Computed values

With vdW-DF, we obtain for Nb2Co2In (P4/mbm) (remark: doubtful: it includes the strain energy of another functional's geometry) a formation energy per atom of 0.0 eV per atom.
With vdW-DF3-opt1, we obtain for the (1 1 0) surface plane of AlZr4 (I4/m, No. 87) (9.9 Å film) a WF of 3.6 eV.